Relaxed structures from a DFT study of interstitial H near the interface of pseudomorphic Al0.25Ga0.75As on GaAs(001)

They can include metastable forms and reference structures, such as a clean host or a free molecule. Learned potentials proposed many of the starting structures, and made any amorphous part.

A periodic cell (Al24As192Ga168H, net moment 1 μB), relaxed in HSE06:
385
Lattice="11.3359 11.3359 0 -11.3359 11.3359 0 0 0 34.0223" pbc="T T T"
As -1.413 4.25 0.687
As -4.249 7.081 0.686
As 1.418 7.081 0.691
As -7.075 9.911 0.679
As -1.412 9.917 0.69
As 4.255 9.917 0.692
As -9.917 12.748 0.688
As -4.247 12.747 0.687
As 1.419 12.748 0.691
As 7.086 12.749 0.691
As -7.08 15.585 0.69
As -1.41 15.583 0.687
As 4.256 15.585 0.69
As -4.249 18.416 0.691
As 1.421 18.415 0.687
As -1.412 21.253 0.69
Ga 0.002 2.832 2.105
Ga -2.832 5.666 2.106
Ga 2.837 5.664 2.11
Ga -5.663 8.497 2.106
Ga 0.003 8.499 2.11
Ga 5.672 8.498 2.111
Ga -8.491 11.326 2.092
Ga -2.83 11.332 2.109
Ga 2.838 11.332 2.111
Ga 8.506 11.333 2.11
Ga -5.663 14.164 2.105
Ga 0.004 14.166 2.11
Ga 5.671 14.167 2.11
Ga -2.827 16.998 2.105
Ga 2.838 17 2.109
Ga 0.006 19.833 2.105
As -1.411 1.415 3.524
As 1.418 4.246 3.524
As -4.247 4.25 3.524
As -7.078 7.08 3.525
As -1.415 7.08 3.524
As 4.256 7.079 3.526
As -9.903 9.913 3.513
As -4.247 9.913 3.525
As 1.421 9.915 3.528
As 7.09 9.915 3.526
As -7.077 12.736 3.513
As -1.411 12.747 3.527
As 4.257 12.748 3.528
As -4.243 15.579 3.521
As 1.422 15.582 3.526
As -1.407 18.412 3.521
Ga -2.83 2.833 4.94
Ga -5.662 5.665 4.944
Ga 0.001 5.664 4.942
Ga -8.494 8.498 4.94
Ga -2.831 8.496 4.942
Ga 2.837 8.495 4.944
Ga -11.313 11.333 4.924
Ga -5.663 11.328 4.941
Ga 0.005 11.331 4.945
Ga 5.675 11.333 4.945
Ga -8.499 14.147 4.922
Ga -2.828 14.163 4.942
Ga 2.839 14.165 4.944
Ga -5.66 16.994 4.935
Ga 0.007 16.998 4.944
Ga -2.824 19.83 4.934
As -7.074 15.551 6.328
As -1.382 21.243 6.328
As -1.414 4.248 6.362
As -4.248 7.082 6.364
As 1.42 7.076 6.358
As -7.082 9.915 6.361
As -1.412 9.912 6.36
As 4.258 9.912 6.36
As -9.915 12.75 6.359
As -4.243 12.743 6.358
As 1.424 12.747 6.363
As 7.094 12.751 6.359
As -1.409 15.579 6.361
As 4.258 15.582 6.36
As -4.239 18.41 6.35
As 1.428 18.414 6.358
Ga 2.84 5.619 7.732
Ga 8.551 11.33 7.732
Ga 0.003 2.832 7.781
Ga -2.831 5.665 7.781
Ga -5.666 8.5 7.781
Ga 0.004 8.498 7.779
Ga 5.68 8.49 7.767
Ga -8.499 11.333 7.778
Ga -2.828 11.329 7.779
Ga 2.842 11.328 7.778
Ga -5.662 14.158 7.773
Ga 0.007 14.163 7.781
Ga 5.672 14.166 7.779
Ga -2.826 16.996 7.776
Ga 2.842 16.998 7.779
Ga 0.012 19.832 7.773
As 4.262 7.018 9.132
As 7.152 9.908 9.132
As -1.415 1.415 9.194
As -4.25 4.249 9.2
As 1.419 4.249 9.194
As -7.084 7.084 9.199
As -1.415 7.084 9.2
As -9.917 9.917 9.197
As -4.25 9.918 9.199
As 1.42 9.919 9.201
As -1.409 12.744 9.198
As -7.083 12.751 9.197
As 4.251 12.75 9.2
As -4.244 15.574 9.189
As 1.426 15.579 9.198
As -1.404 18.414 9.189
Ga 2.822 8.407 10.521
Ga 5.763 11.348 10.521
Ga 0.001 0 10.613
Ga -2.834 2.832 10.618
Ga 2.834 2.833 10.613
Ga -5.666 5.669 10.617
Ga 0.002 5.668 10.618
Ga -8.502 8.502 10.617
Ga -2.835 8.501 10.617
Ga -5.668 11.336 10.617
Ga 0 11.333 10.632
Ga -2.83 14.162 10.613
Ga 2.837 14.17 10.632
Ga -5.66 16.991 10.607
Ga 0.008 16.999 10.614
Ga -2.821 19.83 10.607
As 4.595 9.576 11.682
As 1.417 1.417 12.033
As -1.417 4.251 12.034
As 4.252 4.251 12.032
As -4.252 7.086 12.038
As 1.417 7.092 12.04
As -7.086 9.92 12.036
As -1.427 9.923 12.04
As 9.919 9.918 12.032
As -4.253 12.755 12.036
As 1.367 12.803 12.045
As 7.078 12.754 12.04
As -1.417 15.587 12.027
As 4.247 15.597 12.04
As -4.199 18.369 12.024
As 1.415 18.423 12.036
H 3.606 10.562 12.707
Ga 2.835 5.669 13.45
Ga 8.501 11.335 13.45
Ga -0.001 2.835 13.452
Ga -2.835 5.669 13.455
Ga 5.751 8.419 13.464
Ga -5.67 8.504 13.455
Ga -0.007 8.518 13.458
Ga -8.504 11.338 13.453
Ga -2.84 11.344 13.462
Ga -5.669 14.174 13.455
Ga -0.029 14.199 13.467
Ga 5.652 14.178 13.458
Ga -2.81 16.98 13.456
Ga 2.826 17.011 13.462
Ga -0.004 19.839 13.455
Ga 2.647 11.522 13.66
As -1.421 1.42 14.87
As -4.256 4.254 14.873
As 1.415 4.255 14.87
As -7.089 7.091 14.876
As -1.42 7.09 14.873
As 4.239 7.098 14.87
As -9.922 9.922 14.872
As -4.256 9.923 14.876
As 1.341 9.931 14.946
As 7.073 9.931 14.871
As -7.088 12.757 14.872
As -1.433 12.765 14.885
As 4.239 12.829 14.945
As -4.258 15.594 14.876
As 1.405 15.603 14.885
As -1.424 18.428 14.876
Ga -0.004 0.004 16.288
Ga -2.838 2.837 16.29
Ga 2.83 2.838 16.29
Ga -5.673 5.674 16.294
Ga -0.003 5.672 16.288
Ga 5.657 5.677 16.29
Ga -8.507 8.508 16.294
Ga -2.84 8.507 16.295
Ga 2.824 8.52 16.299
Ga 8.493 8.514 16.291
Ga -5.674 11.341 16.293
Ga 5.65 11.346 16.298
Ga -0.057 11.351 16.345
Ga -2.85 14.179 16.302
Ga 2.819 14.227 16.346
Ga -0.009 17.02 16.301
As 1.411 1.421 17.707
As -1.421 4.256 17.706
As 4.244 4.258 17.708
As -4.257 7.09 17.711
As 1.41 7.09 17.709
As 7.076 7.093 17.707
As -7.09 9.925 17.711
As -1.456 9.923 17.745
As 4.242 9.93 17.717
As 9.913 9.928 17.708
As -4.264 12.758 17.717
As 1.4 12.769 17.724
As 7.078 12.759 17.709
As -1.426 15.597 17.713
As 4.249 15.627 17.745
As 1.411 18.433 17.717
Ga -0.005 2.839 19.125
Ga -2.838 5.672 19.126
Ga 2.826 5.673 19.127
Ga -5.675 8.508 19.13
Ga -0.009 8.506 19.131
Ga 5.662 8.508 19.128
Ga -8.508 11.342 19.128
Ga 2.821 11.349 19.133
Ga 8.496 11.344 19.127
Ga -5.679 14.178 19.13
Ga -0.014 14.183 19.14
Ga 5.664 14.178 19.131
Ga -2.843 17.013 19.128
Ga -0.008 19.849 19.13
Ga -2.863 11.344 19.153
Ga 2.825 17.032 19.153
As -1.42 1.422 20.546
As -4.255 4.259 20.55
As 1.409 4.257 20.546
As -1.422 7.086 20.55
As 4.246 7.089 20.546
As -9.927 9.929 20.549
As 1.407 9.926 20.549
As 7.078 9.927 20.546
As -7.092 12.758 20.549
As 4.246 12.76 20.549
As -4.26 15.596 20.547
As -1.423 18.428 20.547
As -7.087 7.103 20.564
As -4.272 9.923 20.564
As -1.428 12.76 20.555
As 1.407 15.6 20.555
Al -0.006 0.008 21.963
Ga -2.837 2.84 21.965
Ga 2.826 2.84 21.965
Al -5.672 5.674 21.965
Al -0.005 5.671 21.963
Al 5.661 5.674 21.962
Ga -8.509 8.517 21.974
Ga -2.84 8.505 21.967
Ga 2.828 8.507 21.963
Ga 8.496 8.509 21.964
Al -5.683 11.344 21.972
Al -0.008 11.342 21.963
Al 5.663 11.342 21.961
Ga -2.844 14.179 21.968
Ga 2.828 14.178 21.965
Al -0.009 17.014 21.967
As 1.409 1.42 23.38
As -1.418 4.257 23.38
As 4.248 4.258 23.378
As -4.257 7.086 23.382
As 1.41 7.087 23.377
As 7.077 7.088 23.377
As -7.092 9.931 23.39
As -1.42 9.925 23.379
As 4.249 9.926 23.376
As 9.917 9.927 23.378
As -4.26 12.757 23.381
As 1.41 12.755 23.377
As 7.079 12.755 23.377
As -1.421 15.596 23.381
As 4.249 15.594 23.379
As 1.409 18.426 23.381
Ga -0.004 2.838 24.8
Ga -2.837 5.671 24.799
Ga 2.83 5.672 24.797
Ga -5.672 8.507 24.8
Ga -0.004 8.505 24.796
Ga 5.664 8.507 24.796
Ga -8.51 11.344 24.805
Ga -2.839 11.34 24.797
Ga 2.83 11.34 24.795
Ga 8.498 11.34 24.797
Ga -5.674 14.176 24.799
Ga -0.005 14.175 24.796
Ga 5.665 14.174 24.796
Ga -2.84 17.01 24.799
Ga 2.83 17.009 24.797
Ga -0.006 19.844 24.799
As -1.418 1.417 26.217
As -4.255 4.255 26.216
As 1.413 4.256 26.217
As -7.086 7.086 26.217
As -1.416 7.085 26.216
As 4.25 7.086 26.215
As -9.927 9.925 26.22
As -4.255 9.924 26.217
As 1.413 9.923 26.215
As 7.08 9.924 26.216
As -7.087 12.757 26.22
As -1.418 12.754 26.215
As 4.251 12.753 26.214
As -4.257 15.593 26.217
As 1.412 15.592 26.215
As -1.419 18.423 26.217
Al -0.004 0.003 27.634
Ga -2.836 2.836 27.632
Ga 2.831 2.838 27.634
Al -5.67 5.67 27.63
Al -0.002 5.671 27.632
Al 5.665 5.671 27.632
Ga -8.505 8.504 27.631
Ga -2.835 8.504 27.63
Ga 2.832 8.505 27.63
Ga 8.499 8.505 27.632
Al -5.67 11.339 27.631
Al -0.001 11.338 27.629
Al 5.665 11.338 27.63
Ga -2.836 14.173 27.63
Ga 2.832 14.171 27.629
Al -0.003 17.006 27.63
As 1.414 1.417 29.047
As -1.416 4.254 29.045
As 4.252 4.255 29.047
As -4.253 7.083 29.044
As 1.415 7.084 29.045
As 7.082 7.084 29.046
As -7.084 9.922 29.045
As -1.414 9.922 29.043
As 4.252 9.922 29.045
As 9.919 9.922 29.047
As -4.253 12.752 29.045
As 1.415 12.751 29.044
As 7.082 12.751 29.045
As -1.416 15.59 29.045
As 4.252 15.588 29.043
As 1.414 18.419 29.045
Ga -0.001 2.835 30.465
Ga -2.834 5.668 30.464
Ga 2.834 5.67 30.465
Ga -5.667 8.502 30.462
Ga 0.001 8.503 30.464
Ga 5.667 8.503 30.465
Ga -8.502 11.336 30.464
Ga -2.832 11.336 30.461
Ga 2.834 11.336 30.464
Ga 8.5 11.336 30.465
Ga -5.668 14.171 30.464
Ga 0 14.17 30.462
Ga 5.667 14.17 30.463
Ga -2.834 17.004 30.464
Ga 2.834 17.002 30.461
Ga -0.001 19.838 30.464
As -1.414 1.413 31.883
As -4.252 4.252 31.882
As 1.416 4.253 31.883
As -7.081 7.079 31.878
As -1.413 7.082 31.881
As 4.255 7.082 31.884
As -9.92 9.919 31.882
As -4.249 9.919 31.878
As 1.416 9.92 31.883
As 7.083 9.92 31.884
As -7.081 12.75 31.882
As -1.412 12.749 31.881
As 4.254 12.749 31.883
As -4.252 15.588 31.883
As 1.417 15.587 31.881
As -1.414 18.417 31.883
Ga -2.833 2.832 33.296
Al -5.667 5.666 33.297
Al 0.002 5.668 33.298
Ga -2.831 8.501 33.295
Ga 2.836 8.501 33.298
Al -11.335 11.334 33.297
Al -5.663 11.334 33.293
Al 0.002 11.334 33.298
Al 5.669 11.335 33.3
Ga -8.5 14.169 33.296
Ga -2.831 14.167 33.295
Ga 2.836 14.168 33.297
Al -5.666 17.002 33.299
Al 0.003 17.001 33.296
Ga -2.832 19.836 33.297
Ga 2.837 19.832 33.291

A periodic cell (Al24As192Ga168H, charge -1), relaxed in HSE06:
385
Lattice="11.3359 11.3359 0 -11.3359 11.3359 0 0 0 34.0223" pbc="T T T"
As 1.415 1.418 0.692
As -1.415 4.254 0.693
As 4.252 4.254 0.693
As -4.252 7.084 0.692
As 1.415 7.085 0.694
As 7.082 7.085 0.694
As -7.083 9.921 0.693
As -1.415 9.921 0.693
As 4.252 9.921 0.694
As 9.919 9.922 0.692
As -4.253 12.752 0.693
As 1.416 12.752 0.693
As 7.083 12.752 0.693
As -1.416 15.589 0.694
As 4.253 15.588 0.692
As 1.415 18.42 0.692
Ga 0 2.836 2.114
Ga -2.833 5.669 2.114
Ga 2.834 5.67 2.115
Ga -5.667 8.503 2.112
Ga 0 8.503 2.115
Ga 5.668 8.503 2.115
Ga -8.502 11.338 2.112
Ga -2.834 11.337 2.114
Ga 2.834 11.337 2.115
Ga 8.502 11.337 2.114
Ga -5.668 14.172 2.114
Ga 0 14.171 2.114
Ga 5.668 14.171 2.114
Ga -2.834 17.005 2.114
Ga 2.834 17.004 2.111
Ga -0.001 19.839 2.112
As -1.416 1.418 3.529
As -4.251 4.253 3.529
As 1.416 4.253 3.531
As -7.083 7.084 3.527
As -1.416 7.085 3.531
As 4.251 7.086 3.532
As -9.921 9.922 3.527
As -4.251 9.92 3.53
As 1.417 9.921 3.532
As 7.085 9.921 3.531
As -7.085 12.754 3.53
As -1.416 12.753 3.53
As 4.252 12.754 3.531
As -4.252 15.589 3.53
As 1.418 15.589 3.529
As -1.416 18.422 3.529
Ga 0 0.002 4.949
Ga -2.833 2.836 4.949
Ga 2.835 2.836 4.95
Ga -5.667 5.669 4.949
Ga -8.502 8.503 4.94
Ga -2.833 8.504 4.95
Ga 8.503 8.504 4.949
Ga -5.668 11.337 4.948
Ga -2.834 14.171 4.947
Ga 2.835 14.172 4.949
Ga 0.001 17.006 4.947
Ga 0.001 5.67 4.953
Ga 5.668 5.67 4.951
Ga 2.834 8.504 4.952
Ga 0 11.337 4.951
Ga 5.668 11.338 4.952
As 1.417 1.418 6.364
As -1.417 4.252 6.366
As 4.251 4.253 6.366
As -4.251 7.086 6.364
As 1.418 7.087 6.368
As 7.087 7.088 6.364
As -7.087 9.918 6.358
As -1.416 9.92 6.366
As 4.252 9.921 6.367
As 9.919 9.922 6.365
As -4.25 12.755 6.362
As 1.418 12.756 6.364
As 7.087 12.756 6.365
As -1.416 15.589 6.362
As 4.253 15.589 6.365
As 1.42 18.425 6.358
Ga 0.002 2.836 7.787
Ga -2.833 5.671 7.787
Ga 2.835 5.67 7.79
Ga -5.672 8.503 7.78
Ga 0.001 8.505 7.79
Ga 5.671 8.504 7.787
Ga -8.502 11.334 7.78
Ga -2.834 11.339 7.784
Ga 2.835 11.34 7.787
Ga 8.503 11.34 7.787
Ga -5.666 14.171 7.784
Ga 0 14.173 7.783
Ga 5.671 14.172 7.787
Ga -2.832 17.005 7.783
Ga 2.835 17.01 7.78
Ga 0.005 19.84 7.78
As -1.416 1.421 9.204
As -4.248 4.253 9.204
As 1.418 4.251 9.201
As -7.084 7.086 9.2
As -1.418 7.087 9.201
As 4.256 7.087 9.201
As -9.918 9.921 9.2
As -4.257 9.921 9.192
As 1.418 9.925 9.201
As 7.087 9.923 9.201
As -7.084 12.748 9.192
As -1.416 12.756 9.198
As 4.254 12.756 9.201
As -4.249 15.589 9.198
As 1.417 15.595 9.193
As -1.41 18.423 9.193
Ga 0.001 0.002 10.623
Ga -2.828 2.841 10.63
Ga -5.667 5.67 10.623
Ga 0.009 5.678 10.623
Ga -8.501 8.504 10.62
Ga -2.84 8.51 10.614
Ga 2.834 8.503 10.618
Ga -5.667 11.338 10.618
Ga -0.009 11.334 10.624
Ga 5.668 11.337 10.627
Ga -8.494 14.166 10.614
Ga -2.834 14.171 10.618
Ga 2.833 14.181 10.612
Ga -5.671 16.997 10.624
Ga 0.001 17.006 10.619
Ga -2.825 19.839 10.612
As 1.418 1.42 12.034
As 4.241 4.246 12.028
As -1.41 4.259 12.044
As -4.249 7.087 12.034
As 1.424 7.093 12.031
As -7.084 9.921 12.037
As -1.423 9.91 12.028
As 4.253 9.922 12.04
As 9.917 9.922 12.038
As -4.251 12.754 12.036
As 1.417 12.767 12.02
As 7.088 12.757 12.039
As -1.416 15.589 12.034
As 4.253 15.586 12.038
As -4.238 18.422 12.02
As 1.418 18.423 12.036
Ga 5.707 8.52 13.445
Ga -2.828 11.332 13.445
Ga 2.851 11.377 13.446
Ga -5.673 14.177 13.445
Ga 0.009 2.838 13.466
Ga -2.831 5.678 13.466
Ga 2.841 5.69 13.475
Ga -5.664 8.504 13.456
Ga 0.021 8.51 13.476
Ga -8.501 11.341 13.456
Ga 8.501 11.34 13.466
Ga 0.001 14.171 13.453
Ga 5.671 14.17 13.466
Ga -2.834 17.007 13.454
Ga 2.835 17.004 13.456
Ga -0.001 19.84 13.456
As 4.355 7.05 14.831
As 1.381 10.024 14.832
As -1.417 1.422 14.874
As 1.423 4.248 14.879
As -4.247 4.252 14.874
As -7.083 7.086 14.873
As -1.421 7.092 14.879
H 1.467 7.136 14.919
As -9.919 9.922 14.873
As -4.248 9.923 14.872
As 7.083 9.939 14.886
As -7.082 12.757 14.872
As -1.424 12.76 14.869
As 4.271 12.752 14.887
As -4.245 15.581 14.869
As 1.418 15.587 14.872
As -1.417 18.423 14.872
Ga 2.431 8.1 15.886
Ga -0.003 0.003 16.293
Ga 2.831 2.833 16.29
Ga -5.666 5.666 16.293
Ga 0.014 5.683 16.301
Ga -8.502 8.503 16.289
Ga -2.836 8.5 16.29
Ga 8.493 8.501 16.288
Ga -5.665 11.339 16.287
Ga -0.004 11.372 16.305
Ga -2.834 14.171 16.285
Ga 2.833 14.162 16.288
Ga 8.484 14.153 16.303
Ga -5.633 17.001 16.305
Ga -0.002 17.003 16.288
Ga 5.602 11.271 16.354
As 4.11 9.779 17.572
As 1.415 1.417 17.712
As -1.431 4.238 17.698
As 4.25 4.258 17.707
As -4.252 7.084 17.712
As 7.083 7.1 17.727
As -7.083 9.921 17.707
As -1.411 9.919 17.707
As 9.915 9.921 17.707
As 7.061 12.73 17.701
As -4.25 12.754 17.708
As 1.431 12.752 17.727
As -1.417 15.588 17.709
As 4.252 15.583 17.707
As 1.416 18.421 17.707
As 1.375 7.044 17.809
Ga -0.013 2.836 19.122
Ga -2.833 5.656 19.122
Ga -5.668 8.502 19.124
Ga 5.606 8.566 19.064
Ga -8.503 11.337 19.124
Ga -2.829 11.334 19.12
Ga 2.897 11.275 19.064
Ga 8.489 11.336 19.126
Ga -5.671 14.176 19.12
Ga 0.007 14.171 19.123
Ga 5.667 14.158 19.126
Ga -2.834 17.012 19.123
Ga 2.835 17.002 19.121
Ga -0.003 19.84 19.121
Ga 2.848 5.66 19.162
Ga -0.009 8.517 19.162
As -7.085 7.084 20.545
As 4.272 7.098 20.544
As -9.921 9.92 20.545
As -4.252 9.922 20.545
As 1.429 9.941 20.544
As 7.067 9.913 20.532
As 4.244 12.736 20.532
As 9.917 12.747 20.546
As -7.083 12.752 20.545
As -1.414 12.753 20.544
As -4.252 15.591 20.544
As 1.416 15.592 20.548
As 7.078 15.586 20.546
As -1.413 18.421 20.548
As 1.412 4.238 20.556
As -1.431 7.081 20.556
Ga 2.831 8.5 21.949
Ga 8.49 8.505 21.948
Al 5.668 11.337 21.949
Ga 2.837 14.159 21.948
Al -0.002 5.667 21.959
Al 5.669 5.675 21.956
Ga -8.503 8.501 21.959
Ga -2.844 8.498 21.966
Al -5.668 11.337 21.957
Al 0.006 11.338 21.956
Al 11.332 11.334 21.959
Ga -8.506 14.161 21.966
Ga -2.835 14.17 21.954
Ga 8.499 14.168 21.957
Al 0.001 17.006 21.96
Al 5.665 17.001 21.959
As -1.418 4.251 23.376
As 4.253 4.253 23.372
As -4.262 7.081 23.382
As 1.414 7.083 23.374
As 7.085 7.083 23.378
As -7.084 9.921 23.376
As -1.416 9.922 23.372
As 4.252 9.921 23.371
As 9.915 9.918 23.373
As -9.924 12.743 23.382
As 7.08 12.749 23.375
As -4.253 12.752 23.375
As 1.414 12.754 23.378
As -1.416 15.589 23.376
As 4.249 15.584 23.373
As 1.415 18.42 23.379
Ga -0.003 2.833 24.794
Ga -2.836 5.666 24.794
Ga 2.833 5.668 24.789
Ga -5.673 8.502 24.797
Ga -0.001 8.502 24.789
Ga 5.666 8.504 24.789
Ga -8.503 11.332 24.797
Ga -2.833 11.335 24.791
Ga 2.835 11.335 24.789
Ga 8.5 11.335 24.791
Ga -5.669 14.171 24.791
Ga 0 14.171 24.793
Ga 5.666 14.169 24.791
Ga -2.834 17.005 24.793
Ga 2.834 17.001 24.793
Ga -0.004 19.839 24.793
As 1.414 4.253 26.213
As -1.416 7.083 26.213
As 4.252 7.083 26.212
As -4.254 9.922 26.215
As 1.414 9.921 26.212
As 7.081 9.921 26.214
As 9.919 12.749 26.215
As -7.083 12.751 26.215
As -1.416 12.751 26.214
As 4.252 12.75 26.214
As -4.254 15.589 26.214
As 1.414 15.59 26.217
As 7.08 15.588 26.215
As -1.415 18.419 26.217
As 4.25 18.417 26.218
As 1.412 21.255 26.218
Al -0.001 0 27.63
Ga 2.833 2.834 27.627
Al -5.669 5.667 27.63
Al -0.001 5.668 27.627
Al 5.667 5.669 27.627
Ga -2.835 8.502 27.627
Ga 2.833 8.502 27.625
Ga 8.5 8.502 27.628
Al -5.668 11.336 27.629
Al 0 11.336 27.627
Al 5.667 11.336 27.628
Ga -2.835 14.17 27.627
Ga 2.833 14.169 27.628
Ga 8.5 14.169 27.628
Al -0.001 17.004 27.631
Ga 2.831 19.836 27.631
As 1.414 1.415 29.045
As -1.416 4.253 29.044
As 4.252 4.253 29.045
As -4.254 7.083 29.045
As 1.414 7.083 29.044
As 7.082 7.083 29.045
As -7.084 9.921 29.045
As -1.416 9.921 29.045
As 4.252 9.921 29.044
As 9.92 9.921 29.046
As -4.254 12.751 29.046
As 1.414 12.751 29.045
As 7.082 12.751 29.046
As -1.416 15.589 29.046
As 4.252 15.589 29.046
As 1.413 18.418 29.049
Ga -0.001 2.835 30.463
Ga -2.834 5.668 30.463
Ga 2.833 5.669 30.463
Ga -5.668 8.502 30.464
Ga 0 8.502 30.463
Ga 5.667 8.502 30.463
Ga -8.502 11.337 30.464
Ga -2.834 11.336 30.464
Ga 2.833 11.336 30.463
Ga 8.501 11.336 30.464
Ga -5.669 14.171 30.464
Ga -0.001 14.17 30.464
Ga 5.667 14.17 30.464
Ga -2.835 17.004 30.464
Ga 2.834 17.003 30.466
Ga -0.002 19.839 30.466
As -1.415 1.416 31.884
As -4.253 4.254 31.884
As 1.414 4.254 31.884
As -7.083 7.083 31.885
As -1.415 7.083 31.884
As 4.252 7.083 31.884
As -9.922 9.922 31.885
As -4.253 9.922 31.884
As 1.414 9.921 31.884
As 7.081 9.921 31.884
As -7.083 12.752 31.884
As -1.415 12.751 31.885
As 4.253 12.75 31.884
As -4.254 15.59 31.885
As 1.414 15.589 31.885
As -1.416 18.419 31.885
Al 0 0.002 33.3
Ga -2.834 2.835 33.299
Ga 2.834 2.836 33.299
Al -5.667 5.668 33.3
Al 0 5.669 33.3
Al 5.667 5.669 33.301
Ga -8.502 8.503 33.299
Ga -2.833 8.503 33.299
Ga 2.834 8.503 33.3
Ga 8.5 8.503 33.299
Al -5.668 11.337 33.3
Al 0 11.336 33.301
Al 5.667 11.336 33.301
Ga -2.834 14.171 33.299
Ga 2.834 14.169 33.299
Al -0.001 17.004 33.3
